{"formula": "4H-SiC", "sg": "P63mc", "case": "Ti on Si's site next to a vacancy of Si", "xc": "DFT-r2SCAN", "remark": "Ti_Si–v_Si(-1) can rearrange into a lower defect; Ti_Si–v_Si can rearrange into a lower defect", "(2−/−) charge transition level above the VBM [eV]": 1.76}
{"formula": "orthorhombic ZnGeN2", "sg": "Pna21", "case": "interstitial Ge, in equilibrium with the phases into which the crystal would decompose", "xc": "r2SCAN with HSE06 band edges", "remark": "further charges may be stable", "defect formation energy of the -2 charge state for E_F at the valence band edge [eV]": 15.34}
{"formula": "rubidium tungstate", "sg": "C2/m", "case": "O(i) center", "xc": "r2SCAN with HSE06 band edges", "unpaired electron number in the q = +1 state": 1, "unpaired electron number in the q = 0 state": 0.00, "unpaired electron number in the q = -1 state": 1, "unpaired electron number in the q = -2 state": 0.00}
{"formula": "AgMgF3", "sg": "R-3c", "case": "(11-20) surface, outermost layer 2 F, subsurface F", "xc": "DFT-r2SCAN", "energy of occupied surface states above the valence band maximum [eV]": 0.30, "mean in-plane tensile surface stress [N/m]": 1.0}
{"formula": "GdIrBr6", "sg": "C2", "xc": "r2SCAN+rVV10", "E_exfol [meV/Å^2]": 12.9, "exfoliation energy [meV per atom]": 61, "monolayer ionization potential [eV]": 6.57}
{"formula": "cubic diamond (carbon)", "case": "Al(C)-Al(C) pair", "xc": "DFT-HSE06", "(0/+) charge transition level above the VBM [eV]": 0.55, "(0/+) charge transition level below the CBM [eV]": 4.75, "(−/0) charge transition level above the VBM [eV]": 4.00, "(−/0) charge transition level below the CBM [eV]": 1.31, "(2−/−) charge transition level above the VBM [eV]": 4.51, "(2−/−) charge transition level below the CBM [eV]": 0.79}
{"formula": "InAlSb2", "sg": "R3m", "case": "Mg on In's site", "xc": "r2SCAN+rVV10 with HSE06 band edges", "(−/0) charge transition level above the VBM [eV]": 0.03, "(−/0) charge transition level below the CBM [eV]": 1.13}
{"formula": "orthorhombic antimony trioxide", "sg": "Pccn", "case": "F(O) center, multiplicity 4, Wyckoff letter c, fractional position 0.25, 0.25, 0.52", "xc": "r2SCAN with HSE06 band edges", "(−/+) charge transition level above the VBM [eV]": 2.55, "(−/+) charge transition level below the CBM [eV]": 0.65}
{"formula": "Ba8Al10O5(BO3)12", "sg": "P-1", "case": "(001) surface, outermost layer 2 Ba, subsurface O6B", "xc": "DFT-r2SCAN", "surface formation energy [J m⁻²]": 0.63}
{"formula": "Zr3TiO8", "sg": "I-42m", "case": "self-trapped hole polaron", "xc": "DFT-r2SCAN", "polaron stabilization energy [eV]": 0.44, "level energy relative to the VBM (E − E_VBM) [eV]": 1.48, "distortion energy E_dist [eV]": 1.04, "activation energy for hopping [eV]": 0.23}
{"formula": "wurtzite zinc oxide", "case": "diffusion of Zn-site Sc via Zn vacancies, 1- charge state", "xc": "RPA+ on r2SCAN's orbitals", "remark": "this method missed its lab check", "barrier height for (0 0 1) in-plane migration [eV]": 1.33}
{"formula": "M'-type gadolinium tantalate", "case": "(001) surface, outermost layer O, subsurface O and GdTa", "xc": "DFT-r2SCAN", "energy of occupied surface states above the valence band maximum [eV]": 0.38, "E_CBM − E_SS (lowest unoccupied surface state) [eV]": 0.14, "mean in-plane tensile surface stress [N/m]": 3.1}
{"formula": "BaNd2NiO5", "sg": "Immm", "case": "(010) surface, outermost layer 2 O, subsurface BaNd2NiO, from the bulk band edges", "xc": "r2SCAN+U", "remark": "4f levels left out", "electron affinity [eV]": 2.82}
{"formula": "orthorhombic cesium calcium iodide", "sg": "Pnma", "case": "(010) surface, outermost layer a half layer of CsI, subsurface I, from the bulk band edges", "xc": "DFT-HSE06", "VBM depth below vacuum [eV]": 6.33}
{"formula": "BaZnMnF6", "sg": "P312", "case": "(10-10) surface, outermost layer a half layer of BaF2, subsurface Mn, from the bulk band edges", "xc": "DFT-HSE06", "VBM depth below vacuum [eV]": 6.53}
{"formula": "BeGeP2", "sg": "I-42d", "case": "P(Ge) center", "xc": "r2SCAN with HSE06 band edges", "remark": "further charges may be stable", "unpaired electron number in the q = +1 state": 0.00, "unpaired electron number in the q = 0 state": 1}